Calculated properties

Within DFT-PBEsol, Hf2TiNi4Ge4 [No. 71] (+1.6% uniaxial strain along [010]) is found to have a density of states within about 0.4 eV of the Fermi level of 0.459 states/eV per atom, an energy relative to the unstrained cell of 2.155 meV/atom and a uniaxial stress, positive in tension of 3.149 GPa.
In7Zn5 [No. 25] (on the lattice of In7Sn5) was studied in r2SCAN+SOC (remark: doubtful), where its density of states within about 0.4 eV of the Fermi level equals 0.427 states/eV per atom.
Within DFT (LDA), AgPAsN [No. 5] (C2 order with 50% unlike pairs) (remark: doubtful: the cells may differ in a second way, such as a distortion that only some of them made, so their differences needn't come from the stated change) is found to have a density of states within about 0.4 eV of the Fermi level of 0.245 states/eV per atom.
Within MGGAC, HfTaTi2O8 [No. 12] is found to have a density of states within about 0.4 eV of the Fermi level of 0.198 states/eV per atom, a spin polarisation near the Fermi level of 88.74 % and a largest spin moment on one atom of 0.437 μB.
V3Fe2Co3 [Pm] (on the lattice of Mn3Fe2Co3) was studied in DFT-PBEsol, where its density of states within about 0.4 eV of the Fermi level equals 1.258 states/eV per atom and its largest spin moment on one atom equals 1.206 μB.
TiNbPt14 [No. 2] was studied in DFT-PBEsol, where its density of states within about 0.4 eV of the Fermi level equals 0.887 states/eV per atom.
Within DFT-PBEsol, Ir2Bi5O12 [No. 12] (+1.5% shear strain between [001] and [010]) is found to have a density of states within about 0.4 eV of the Fermi level of 0.313 states/eV per atom, an energy relative to the unstrained cell of 0.430 meV/atom and a shear stress of 0.637 GPa.
WSe3 [No. 113] was studied in optB88-vdW, where its density of states within about 0.4 eV of the Fermi level equals 0.625 states/eV per atom.
TaNb2Mo3 [No. 139] was studied in DFT-PBEsol, where its density of states within about 0.4 eV of the Fermi level equals 0.689 states/eV per atom.
BaVSe2H [No. 123] was studied in DFT-r2SCAN (remark: not the ground state), where its density of states within about 0.4 eV of the Fermi level equals 0.452 states/eV per atom and its largest spin moment on one atom equals 1.950 μB.
Within DFT-r2SCAN, ZrTiIr4Cu2 [No. 123] (+1% biaxial strain in the (100) plane) is found to have a density of states within about 0.4 eV of the Fermi level of 0.714 states/eV per atom, an energy relative to the unstrained cell of 2.761 meV/atom and a mean in-plane stress, positive in tension of 3.227 GPa.
Mg2Si [Pnma] (+1.6% uniaxial strain along [001]) was studied in DFT-HSE06, where its density of states within about 0.4 eV of the Fermi level equals 0.138 states/eV per atom.
NiGe2 [No. 64] was studied in DFT-r2SCAN, where its density of states within about 0.4 eV of the Fermi level equals 0.353 states/eV per atom.
Within MS-B86bl, CaIn5O8 [No. 216] (at 15 GPa) is found to have a density of states within about 0.4 eV of the Fermi level of 0.079 states/eV per atom.
Ta3HfO8 [No. 121] (on the lattice of Ta3TiO8) was studied in DFT-HSE06, where its density of states within about 0.4 eV of the Fermi level equals 0.466 states/eV per atom.
Within DFT-r2SCAN, La4NbZrO10 [No. 38] is found to have a density of states within about 0.4 eV of the Fermi level of 0.382 states/eV per atom.
Within DFT-r2SCAN, Hg3Mn3Se2Te4 [No. 156] is found to have a density of states within about 0.4 eV of the Fermi level of 0.051 states/eV per atom, a spin polarisation near the Fermi level of 49.70 % and a largest spin moment on one atom of 4.444 μB.
Within TM, WPd5Te [No. 123] is found to have a density of states within about 0.4 eV of the Fermi level of 0.842 states/eV per atom.
WCr2PtC [No. 123] (+0.5% biaxial strain in the (001) plane) was studied in DFT-HSE06, where its density of states within about 0.4 eV of the Fermi level equals 0.397 states/eV per atom, its largest spin moment on one atom equals 2.393 μB, its energy relative to the unstrained cell equals 1.042 meV/atom and its mean in-plane stress, positive in tension equals 2.400 GPa.
Within DFT-PBEsol, ordered Ti0.5Hf0.5Mn2 [No. 164] is found to have a density of states within about 0.4 eV of the Fermi level of 1.314 states/eV per atom.
AgIn5 [No. 140] (at 3 GPa) was studied in DFT (LDA) (remark: doubtful), where its density of states within about 0.4 eV of the Fermi level equals 0.361 states/eV per atom.
Within rVV10, NbMo3S7Se [No. 156] is found to have a density of states within about 0.4 eV of the Fermi level of 0.220 states/eV per atom, a shear modulus (Hill average) of 30.89 GPa, a Young's modulus (Hill average) of 78.16 GPa, an elastic constant C11 of 188.1 GPa, an elastic constant C12 of 55.38 GPa and an elastic constant C13 of 12.70 GPa.
In3Al3P5Sb [No. 156] (+1.5% biaxial strain in the (10-10) plane) was studied in DFT-PBEsol, where its density of states within about 0.4 eV of the Fermi level equals 0.112 states/eV per atom, its energy relative to the unstrained cell equals 3.946 meV/atom and its mean in-plane stress, positive in tension equals 1.782 GPa.
Within DFT-HSE06, ordered Au2Al0.5Ga0.5 [No. 26] is found to have a density of states within about 0.4 eV of the Fermi level of 0.195 states/eV per atom.